Computed values

the reactant complex of the gas-phase reaction HfCpCl3 + SiF(OSiH3)3 → HfCpCl2F + SiCl(OSiH3)3, singlet; second reactant: a molecular model of a fluoride; surface modeled: silica by ωB97X-D3(BJ) -> Si-Cl internuclear distance for the bond formed in going from reactants to products 3.50 Å, MBO(Si–Cl) for the bond formed during the reaction 0.03
gas-phase reaction between OsO4 and BH3 yielding the addition product OsH(O)3(BH2O) by ωB97X-D3(BJ) -> Hirshfeld atomic charge on osmium in reactant 1 0.97 e, second reactant's reacting B–H bond length 1.20 Å, Mayer bond index for the B-H bond that reacts in the second reactant 0.98, charge on the boron centre in the second reactant by Hirshfeld partitioning 0.18 e
dissociation step *CCHC(CC)CHCHCC → *CCHCCHCHCC + *C2 on the (0001) facet of Ru by harmonic transition-state theory on RPBE//rev-vdW-DF2 -> decadic logarithm of the forward rate coefficient in s⁻¹ at 200 °C 2.7, decadic logarithm of the forward rate coefficient in s⁻¹ at 300 °C 4.6, decadic logarithm of the forward rate coefficient in s⁻¹ at 400 °C 5.9, log10 of the site-normalized backward rate constant in s⁻¹ at unit coverages, 300 °C 4.5
the gas-phase ion-pair formation e⁻ + MoO2Cl(OMe) → MoOCl(OMe)⁺ + O⁻ + e⁻ by PBE0-D3(BJ)//ωB97X-D3(BJ) (remark: not checked against measurements) -> thermodynamic threshold (T = 0 K) 12.94 eV
B-doped Ge (Fd-3m, 6.8×10²⁰ cm⁻³, 1.56 at.% substitutional B), periodically repeated neutral dopants, lattice constants fixed at the undoped r2SCAN values, no SOC, L-point conduction band edge by r2SCAN meta-GGA (remark: not checked against measurements) -> Fermi level position below the valence band maximum 0.322 eV, conduction band minimum relative to the Fermi level 0.743 eV
gas-phase reaction Rh(cod)Cp → Rh(cyclo[CH2CH2CHCHCH2CHCHCH]) + CpH, cod: 1,5-cyclooctadiene by rev-vdW-DF2//PBE0-D3(BJ) (remark: the same calculation in ωB97M-V missed its lab check on main-group barriers; the saddle lies below the separated products) -> activation enthalpy at 298 K (one step) 289.0 kJ/mol
reaction GeF2Br2(g) → GeFBr2(g) + F(g) by B2GP-PLYP-D3(BJ)//ωB97X-D3(BJ) (remark: not checked against measurements) -> bond cleavage energy at 0 K 5.05 eV
Co(0001) with adsorbed CH2NC by optB88-vdW//rev-vdW-DF2 (remark: the same calculation in rev-vdW-DF2 missed its lab check) -> formation energy relative to CH4(g), NH3(g) and H2(g) 3.21 eV
the gas-phase oxidative addition PtCl2(CO) + NH3 → PtH(NH2)Cl2(CO) by ωB97M-V//ωB97X-D3(BJ) -> transmission coefficient κ (Eckart tunneling, highest TS, 100 °C) 1.5, transmission coefficient κ (Eckart tunneling, highest TS, 200 °C) 1.3, transmission coefficient κ (Eckart tunneling, highest TS, 300 °C) 1.2, transmission coefficient κ (Eckart tunneling, highest TS, 400 °C) 1.1
amorphous indium zinc oxide with an atomic In:Zn ratio of 1:1, In atom (bonded to 6 O at 2.11 to 2.46 Å), pristine, quenched model 3 by r2SCAN with semicore states (remark: such values missed their lab check, which had only other elements; a learned potential made the glass) -> ¹¹⁵In nuclear quadrupole coupling constant (C_Q) 241 MHz
amorphous InGaZnO4 (cooled at 270 K/ps), In atom (bonded to 5 O; 3.73 Å from the defect) at an O vacancy (charge +2; the missing O was bonded to 3 In and 1 Ga; nearest metals In at 2.2 Å, In at 2.3 Å, Ga at 2.3 Å, In at 2.7 Å and In at 3.4 Å) by LAK on r2SCAN geometries (remark: such values missed their lab check, which had only other elements; a learned potential made the glass; the structure isn't a minimum in HSE06) -> ¹¹⁵In nuclear quadrupole coupling constant (C_Q) -208 MHz
defect-pyrochlore NaTaO3, stress-free by DFT (PBEsol) (remark: not checked against measurements; the defect-pyrochlore cell's phonons weren't tested) -> relative phase energy E − E(perovskite) 488.7 meV per formula unit
amorphous phase of GeS2, reaction Ge-S + HF → Ge-F + H-S of one molecule with one Ge-S bond, single typical site, bond length 2.27 Å, target Ge coordination: 4 S, leaving S coordination: 2 Ge, bond angle at S: 82°, evaluated for the reaction product by r2SCAN+rVV10 (remark: a learned potential made the glass) -> internuclear distance r between the attacked germanium and the leaving sulfur 4.18 Å, Ge···F separation of the attacked centre and the guest molecule's F 1.77 Å, distance between the F of the molecule and the transferred H 2.33 Å, distance of the transferred hydrogen atom from the leaving sulfur atom 1.35 Å
amorphous phase of HfO2, reaction Hf-O + HBr → Hf-Br + H-O of one molecule with one Hf-O bond, mean from a sample of 3 typical bonds by r2SCAN on r2SCAN+rVV10 geometries (remark: the same calculation in r2SCAN+rVV10 missed its lab check on reaction energies; a learned potential made the glass; the search is unsure in glasses with a metal; many such bonds gave no path; at some sites it includes a lasting rearrangement of the glass) -> energy of the product minus that of the free molecule plus the empty glass 2.67 eV
an extra F atom in amorphous TiN, in one cell, at the most stable site, with nearby atoms Ti 2.07, Ti 2.14, Ti 2.57 Å away, without zero-point energy by r2SCAN meta-GGA (remark: not checked against measurements; a cell of the glass isn't fully settled; a most stable site has a host atom moved to another place, and a lower one may have been missed; a learned potential made the glass) -> absorption energy per atom at the most stable site relative to F2 gas -4.92 eV
SiO2 on the polar faces of 4H-SiC (model 4), O atom (bonded to 2 Si at 1.63 to 1.64 Å with an angle of 134°; 5.4 Å into the amorphous SiO2 from the interface at the C face (000-1) of 4H-SiC) in a stack by HSE06 hybrid DFT (remark: one small model of the interface) -> IAO atomic charge of oxygen in the electronic ground state -0.92 e
adsorbate-free Ir(111), surface Ir atom (bonded to 9 Ir, and to C of the adsorbate; 0.1 Å above the adsorbate-free surface's top heavy atom; one of 2 alike) beside reacted GaMe3 (split into CH3Ga (on Ir) and 2 × CH3 (on Ir)), θ = 0.98 nm⁻² by PBEsol ΔSCF on r2SCAN+rVV10 geometries (remark: its lab check passed, but had no case like this; other products may be lower) -> Ir 4f7/2 binding energy (referenced to the Fermi level, calibrated to one measured line) 60.50 eV, Ir 4f7/2 core-level shift with respect to the substrate line -0.31 eV
cleavage of the Ge–O bond by H3PO4 in water for the GeF3-OSiH3 cluster model of oxidized SiGe, 3 additional explicit water molecules, 1 M etchant, associative mechanism by ωB97M-V/C-PCM//B3LYP-D4 (remark: this method missed its lab check; in ωB97M-V/SMD it lies below a neighboring minimum, so is no barrier from that side) -> Gibbs free energy change at 25 °C from the isolated reactants to the third transition state (transfer of hydrogen) -42.2 kJ/mol
CsCl-type NiAl(110) / CsCl-type RhAl(110) junction, stacking listed from the bottom, up to 2% strain, close-packed rows aligned by r2SCAN meta-GGA (remark: an idealized interface) -> interlayer spacing (between the lower NiAl and the upper RhAl) 2.07 Å, shortest Al-Al distance (between the lower NiAl and the upper RhAl) 2.93 Å, shortest Al–Rh bond length across the NiAl(bottom)/RhAl(top) interface 2.58 Å, shortest Ni–Al bond length across the NiAl(bottom)/RhAl(top) interface 2.48 Å, shortest Ni–Rh bond length across the NiAl(bottom)/RhAl(top) interface 2.91 Å
a stack of MoSe2, WSe2 and MoSe2 (bottom to top) in AbA BcB CaC stacking, sites lettered from the bottom, anions in capitals, strained to a common lattice by optB86b-vdW (remark: not checked against measurements) -> van der Waals gap between the facing atomic planes of layers 1 and 2 from the bottom 3.185 Å, van der Waals gap between the facing atomic planes of layers 2 and 3 from the bottom 3.179 Å
(CH3)3CN/Mo(110), periodic surface cell of 1.75 square nanometres by rev-vdW-DF2 (remark: the surface itself rearranges; a forced packing, past saturation) -> work function at an adsorbate density of 4.6 nm⁻² 3.10 eV, mean Bader charge per adsorbate at 4.6 per nm² -0.94 e, work function at an adsorbate density of 5.1 nm⁻² 3.11 eV, mean Bader charge per adsorbate at 5.1 per nm² -0.89 e
dissociation step *CH2CH → *CH2 + *CH on the (111) facet of Pt by RPBE//rev-vdW-DF2 -> reaction barrier measured from the adsorbed reactant 1.60 eV
O-transfer step from adsorbed PFO to the Rh(211) surface, PFO* → PF* + O* by r2SCAN+rVV10//rev-vdW-DF2 (remark: the same calculation in rev-vdW-DF2 missed its lab check; the barrier may be too low, as DFT didn't follow the whole path; the slab's lower magnetic state isn't used) -> reaction barrier measured from the adsorbed reactant 0.84 eV
ZrSi2 (Cmcm), (021) surface, outer planes as cut: Zr/Si/Si/Si at depths of 0.0/0.7/1.0/2.0 Å, axes: 3.7 × 14.8 × 3.7 Å by RPBE//rev-vdW-DF2 (remark: not checked against measurements) -> surface energy 2.02 J m-2
rutile TiO2, (001) film clamped to the lattice of RhO2, space group P42/mnm, the ideal rutile cell's axes a ≤ b by PBEsol on r2SCAN+rVV10 geometries (remark: not checked against measurements) -> mean Born dynamical charge of titanium in the a direction 6.55 e, average Born effective charge of Ti along the b axis 6.55 e, average c-axis Born charge of titanium 7.51 e, mean Born dynamical charge of oxygen in the a direction -3.27 e, average Born effective charge of O along the b axis -3.27 e, average c-axis Born charge of oxygen -3.75 e
oxygen atom at a regular site near the amorphous SiO2/amorphous InGaZnO4 interface, structural model 2, 1.8 Å into the amorphous SiO2 from interface 2, total charge +1, reaction: O-H → H on another O, sought towards the channel's middle by HSE06 + transition-state theory with a kT/h prefactor (remark: one path at one site in one model; not checked against measurements) -> log₁₀ of the forward reaction rate (s⁻¹) including zero-point energy at 125 °C 3.4, log₁₀ of the forward reaction rate (s⁻¹) including zero-point energy at 400 °C 7.5
α-cristobalite SiO2 (101) with silanol number α_OH = 4.9 nm⁻² (single silanols), C atom (in a molecule with no bond to the surface; bonded to 2 H, O and C) of intact adsorbed SiMe3(OEt), θ = 0.61 nm⁻² by PBEsol ΔSCF on r2SCAN+rVV10 geometries (remark: its lab check passed, but had no case like this) -> C 1s BE (vs. E_vac of the adsorbate-free surface, one-point calibration to experiment) 292.01 eV
alpha-Al2O3, vacancy–H defect pair (V_Al–H_i), charge -2, atom: O with 1 H at 0.99 Å and 3 Al at 1.87 to 1.99 Å, 1.0 Å from the defect by HSE06 ΔSCF on r2SCAN geometries (remark: such values missed their lab check) -> O 1s core-level binding energy shift from the defect-free crystal 0.82 eV
gaseous BiCl2Br by PBE0-D3(BJ) -> molecular dipole moment 3.58 D, HOMO level -8.54 eV, computed E_gap (HOMO-LUMO) 6.10 eV, E_ZPVE 7.1 kJ/mol, S⦵(298 K) 367 J/(mol K), harmonic ν̃ of the most intense IR band 327 cm-1
CNH on Si-terminated CoSi2(111) by r2SCAN+rVV10//rev-vdW-DF2 (remark: the same calculation in rev-vdW-DF2 missed its lab check) -> formation energy relative to CH4(g), NH3(g) and H2(g) 2.28 eV
iridium interstitial in amorphous Ti37Al27C36, initial guess: largest voids, structure relaxed, mean across sites by r2SCAN meta-GGA (remark: this method missed its lab check; a learned potential made the glass; single hops understate the barrier to diffusion) -> minimum single-hop barrier 0.86 eV, saddle-point solution energy of the lowest-barrier hop vs. bulk Ir -0.70 eV
HF2⁻-mediated Si–N bond breaking in the Si(NH2)2F-NHSiH3 cluster model of silicon nitride in water, 1 further explicit water, etchant at 1 mol/L, associative path by r2SCAN-D4/SMD//B3LYP-D4 (remark: this method missed its lab check; the change with temperature is unreliable; probably overstates the barrier, as another protonated group would leave first; with so few waters the separated reactants lie too high, so the etchant seems too reactive; ωB97M-V's Si-N barriers are far below those from measured etch rates) -> log10 of the per-bond transition state theory rate in s⁻¹ at 80 °C in 1 M etchant 6.1